First-principles data

[r²SCAN ΔSCF on HSE06 geometries] amorphous In₃GaZn₂O₈ capped with amorphous Al₂O₃, O atom (bonded to 1 Ga at 1.86 Å, 1 Zn at 1.98 Å and 1 In at 2.12 Å; 1.1 Å into the amorphous In3GaZn2O8 from the interface) in a stack (remark: atoms' shifts narrowly missed their lab check; one small model of the interface): ΔEB(O 1s) referenced to the average line position inside the a-In₃GaZn₂O₈ layer = 0.12 eV
[rev-vdW-DF2] SiH₃N(CH₃)₂(ads) on NbSi₂(101̄2) with Si termination (remark: some starts fell apart, so it may be short-lived): zero-point energy change on adsorption (ΔZPE) = 0.03 eV, total net Bader charge summed over the adsorbate atoms = -0.71 e, work function change upon adsorption at one adsorbate per 1.53 nm² = -0.78 eV, highest unscaled harmonic adsorbate frequency ω_max = 3031 cm-1
[HSE06//r²SCAN+rVV10] bare InP(110) following hydrogen adsorption, 12.2 × 10¹⁴ cm⁻² H added, removal of one surface atom as InH3(g), 1.47 nm² cell (remark: not checked against measurements; a rebuilt layer, which a real surface needn't reach; an upper bound): energy required for removal at the least strongly held site found, any ligands being taken from the surface = 2.85 eV
[ωB97M(2)//PBE0-D3(BJ)] gaseous ScCl3, 10 Pa in 100 Pa of N2 (remark: not checked against measurements): log10 of the equilibrium fraction of formula units present as monomers at 100 °C = -8.3, log10 of the equilibrium fraction of formula units present as monomers at 200 °C = -5.2, log10 of the equilibrium fraction of formula units present as monomers at 300 °C = -3.1, log10 of the equilibrium fraction of formula units present as monomers at 400 °C = -1.7
[HSE06 on r²SCAN geometries] amorphous InGaZnO₄ quenched at 270 K/ps, O atom (bonded to 2 In, 1 Ga and 1 Zn; to 2 In and 1 Ga without the defect; 3.02 Å from the defect) at an O vacancy holding one H (charge -1; as H on metal; the missing O was bonded to 2 In and 1 Ga; nearest metals Zn at 1.5 Å, In at 1.9 Å, Zn at 2.1 Å, Zn at 2.6 Å and Ga at 3.0 Å) (remark: such values missed their lab check; a learned potential made the glass; metals trap two of the electrons, and in HSE06 such forms are almost never as stable as charge +1; includes a lasting rearrangement of the glass): ¹⁷O NMR quadrupolar coupling parameter C_Q = -1.86 MHz
[LAK on r²SCAN geometries] P-4m2 Si₃Ge with 7.5×10²⁰ B atoms/cm³ occupying 2.08% of the Si positions, ordered alloy, periodic array of neutral dopants, site beside 4 Si, at the undoped r2SCAN lattice, site symmetry -42m, no spin-orbit coupling (remark: the same calculation in HSE06 missed its lab check; another form is close in energy, and other methods may prefer it): calculated shift in band-gap energy when the undoped host is given as many holes, balanced by a uniform negative background charge = 0.015 eV, optical mass m_opt with the acceptors replaced by host atoms and jellium at the same hole count = 0.360 mₑ, unscreened plasma energy of the undoped host at the same hole concentration with a jellium background = 1.70 eV
[B2GP-PLYP-D3(BJ)//ωB97X-D3(BJ)] gas-phase dissociative ionization e⁻ + ScCl3(SMe2) → ScCl3 + Me2S⁺ + 2 e⁻ (remark: not checked against measurements): thermodynamic threshold (T = 0 K) = 9.99 eV
[HISS] baddeleyite-type hafnium dioxide, hafnium-site iridium (IrHf), net spin 1 μB at charge 0 and 0 μB at charge -1 (remark: the host also self-traps holes; such values missed their lab check): vertical PL energy, valence band hole captured by the defect at q = -1 = 2.19 eV, Franck-Condon photoionization energy for hole release from charge 0 = 4.03 eV
[PBEsol] θ-Al2O3 in C2/m, interstitial H, in the lowest form on its migration path (remark: not checked against measurements): minimum eigenvalue of the elastic dipole tensor P(q = -1), electron chemical potential at the VBM (positive for a defect that expands the host) = 2.4 eV, intermediate principal double-force moment of the defect (elastic dipole, positive = expansive), charge -1, Fermi level at the top of the valence band = 6.6 eV, largest elastic dipole eigenvalue at charge -1, Fermi energy at the valence-band maximum (positive if the lattice expands) = 11.6 eV
[PBEsol (partly with r²SCAN force constants) + T-matrix and Boltzmann transport] zinc-blende InAs in F-43m, Sb on As's site, neutral, 1e20 defects/cm³ (remark: the same calculation in r2SCAN missed its lab check; the host's gap nearly or wholly closes in this functional): lattice thermal conductivity reduction at 300 K = 19 %, Δ(1/κ) at 300 K = 11 m K/kW
[transition-state theory on RPBE] a single Co adatom on Co(0001) under 1.5% of biaxial compression (remark: not checked against measurements): single-path hopping rate in the most favourable direction at 25 °C = 2.3e+10 s⁻¹, single-path hopping rate in the most favourable direction at 100 °C = 5.9e+10 s⁻¹
[ωB97M-V//ωB97X-D3(BJ)] gaseous CdMe2, name: dimethylcadmium (remark: not checked against measurements): adiabatic ionization energy = 8.64 eV
[B2GP-PLYP-D3(BJ)//ωB97X-D3(BJ)] gaseous Mn(allyl), name: (allyl)manganese (remark: not checked against measurements): IE_v = 6.93 eV, adiabatic ionization energy = 6.72 eV, electron affinity (vertical) = 0.58 eV, adiabatic electron affinity (AEA) = 0.79 eV, E(neutral) − E(anion) at the anion's equilibrium geometry = 1.12 eV
[PBEsol on r²SCAN+rVV10 geometries] isolated slab of 4 cation layers cleaved from bulk rutile TiO₂ (P42/mnm) along the (110) plane, 2×1 cell, with 2 × (O replaced by NH) on each face per 38 Å² cell (remark: not checked against measurements; sensitive to the arrangement of H): absolute vacuum-level difference between the two surfaces = 0.00 eV
[r2SCAN] CuAl2 in I4/mcm, free-standing 0.65 nm diameter [001] nanowire, 11 atoms per repeat, as Al7Cu4, 300 K, current along the wire (remark: not checked against measurements; partly reconstructed from the ideal cut): ballistic conductance for a Fermi level shift of -0.2 eV = 2.96 G₀, ballistic conductance for a Fermi level shift of -0.1 eV = 2.98 G₀, ballistic conductance for a Fermi level shift of +0.1 eV = 2.00 G₀, ballistic conductance for a Fermi level shift of +0.2 eV = 0.948 G₀
[PBEsol + Boltzmann transport with a constant mean free path] hexagonal SrIn₂ in P6₃/mmc, No. 194, r2SCAN structure (remark: not checked against measurements): transverse orbital magnetoresistance ratio averaged over three axes for field times mean free path of 100 T nm = 4.5 %, transverse orbital magnetoresistance ratio averaged over three axes for field times mean free path of 1000 T nm = 120 %, orbital magnetoresistance with field parallel to current (average of three axes, B times mean free path = 100 T nm) = 1.2 %, orbital magnetoresistance with field parallel to current (average of three axes, B times mean free path = 1000 T nm) = 14 %
[r2SCAN] amorphous Ga-Zn oxide (Ga:Zn = 2:1), O atom (bonded to 3 Ga at 1.85 to 1.93 Å), defect-free, quenched sample 2 (remark: such values missed their lab check; a learned potential made the glass): ¹⁷O NMR quadrupolar coupling parameter C_Q = 6.30 MHz, quadrupole asymmetry parameter η = 0.27
[ωB97X-D3(BJ)] gaseous Co(SiH3)(CO)4⁻, doublet, anion of: tetracarbonyl(silyl)cobalt: zero point energy (ZPE) = 1.530 eV
[rev-vdW-DF2] ZnCl2 adsorbed on Cu(111) (remark: this method missed its lab check on binding energies; some starts fell apart, so it may be short-lived): harmonic free energy of adsorption at 10 Pa and 200 °C = -0.15 eV, harmonic free energy of adsorption at 10 Pa and 300 °C = 0.08 eV, harmonic free energy of adsorption at 10 Pa and 400 °C = 0.30 eV
[ωB97M(2) with measured sublimation enthalpies] formation of solid molybdenum from MoF₅(g) and 5/4 SiH₄(g) with release of 5/4 SiF₄(g) and 5/2 H₂(g) (remark: the same calculation in ωB97M-V missed its lab check): ΔH(298 K) of reaction = -7.10 eV
[ωB97M-V//PBE0-D3(BJ)] gas-phase reaction TiCl2(NH2)2 → TiCl(NH2)2 + Cl: bond dissociation enthalpy (BDE) at 298 K = 396.6 kJ/mol, reaction Gibbs free energy at 298 K and 1 bar = 356 kJ/mol, reaction Gibbs free energy at 500 K and 1 bar = 328 kJ/mol, reaction Gibbs free energy at 700 K and 1 bar = 300 kJ/mol
[r²SCAN+rVV10] Ta_6 cluster adsorbed on Al(111), unreacted with the surface (remark: this method missed its lab check; a larger cell may hold a lower, longer shape; rests on an intact structure that is metastable against reacting with the surface; the program warned about an electronic state): energy of the heaped or upright form less the flat-lying form = -0.07 eV
[HSE06 ΔSCF on r²SCAN geometries] amorphous InGaZnO_x (In/Ga/Zn molar ratio 4/1/1), Zn atom (neighbours O at 1.89, 2.06, 2.10, 2.16 and 2.18 Å; nearest metal In at 2.96 Å), defect-free, quenched sample 3 (remark: not checked against measurements; a learned potential made the glass): Zn 2p core-level binding energy shift relative to the Zn average in the defect-free film = -0.20 eV
[a collision-limit estimate on ωB97M(2)//PBE0-D3(BJ)] gas-phase reaction GeH3(OiPr) → GeH2(OiPr) + H (remark: not checked against measurements): upper limit of log10 k∞ (k∞ in s⁻¹) at 200 °C = -21.5, upper limit of log10 k∞ (k∞ in s⁻¹) at 300 °C = -14.8, upper limit of log10 k∞ (k∞ in s⁻¹) at 400 °C = -10.1
[r²SCAN+rVV10] Rh_5 on the (101) surface of α-cristobalite SiO₂ bearing 4.9 F atoms per nm², lowest heaped or upright form: shortest intracluster Rh–Rh distance = 2.36 Å, distance to the nearest surface F atom = 2.22 Å, cluster net charge from Bader analysis = 0.28 e, sum of the Hirshfeld spin moments of the cluster atoms = 1.1 μB, metal–support adhesion energy of the whole cluster, with the free cluster held in its adsorbed shape (positive if bound) = 2.24 eV
[r²SCAN-D4/SMD//B3LYP-D4 with no outer waters] complex formation equilibrium [Ga(H₂O)₆]³⁺ + C₄H₄O₆²⁻ ⇄ [Ga(C₄H₄O₆)(H₂O)₄]⁺ + 2 H₂O in aqueous medium, ligand, in any protonation state: L-tartrate (remark: the same calculation in ωB97M-V/SMD missed its lab check; the method's mean absolute error on like measurements is 8.8 log units): log₁₀ K_bind (25 °C) = 19.8
[r²SCAN-D4//ωB97X-D3(BJ)] the gas-phase dissociative electron attachment e⁻ + SnH2(tBu) → SnH2 + tBu⁻ (remark: not checked against measurements): thermodynamic threshold (T = 0 K) = 1.48 eV
[r2SCAN] aluminum nitride in P6₃mc, No. 186, ordered alloy with carbon at a site fraction x = 1/8 on the nitrogen sublattice, wurtzite structure, neutral Al8N7C cell of symmetry Cm, in tension along [0001], other stresses relaxed (remark: not checked against measurements; the functionals may not fail in the same way; the cell distorts with no load, and only one orientation of that was followed; earlier instabilities weren't tested; the crystal gives way abruptly): ideal tensile strength (first maximum of the true stress) = 7.93 GPa, engineering strain corresponding to the ideal tensile strength = 3.1 %
[a mean-field microkinetic model on RPBE//rev-vdW-DF2 (worse than guessing on published processes)] CpRh(CO)2/purge/HI/purge/H₂/purge sequence for thermal ALD of Rh on Rh(111), doses: 10 Pa for 2 s then 100 Pa for 10 s then 100 Pa for 10 s, with 5 s purges (remark: this model missed its lab check; the model has no sink for the precursor's carbon, so any that stays limits growth; no growth of Rh, with solid C favoured; that may be false, as this functional puts deposition too far uphill; not yet steady; a gap in growth may be false, as a full layer can jam in the model): net growth per cycle (GPC) of Rh at 200 °C = 0.031 atoms/nm²
[CCSD(T)//ωB97X-D3(BJ)] gas-phase negative ion formation via e⁻ + PS₂ → PS + S⁻ (remark: not checked against measurements): thermodynamic threshold (T = 0 K) = 1.05 eV
[PBEsol ΔSCF on r²SCAN geometries] c-silicon, arsenic–arsenic defect pair (AsSi–AsSi), charge 0, atom: Si with 3 Si at 2.34 to 2.36 Å and 1 As at 2.40 Å, 2.4 Å from the defect (remark: such values missed their lab check; one k-point can split like atoms by about 0.3 eV; the frozen core may make Si's shifts 10 to 20% too large): EB(Si 2p) − EB(Si 2p, perfect crystal) = 0.21 eV
[HSE06] diamond-cubic germanium, substitutional copper atom (CuGe), in its lowest form at each charge (remark: the spin is unsure): defect relaxation volume for q = 0 = -2.5 Å³, rate of change of formation energy with (001) in-plane biaxial tensile strain at charge 0 = 15 meV/%, slope of defect formation energy vs. axial tensile strain, uniaxial stress in the [110] direction, q = 0 = 7 meV/%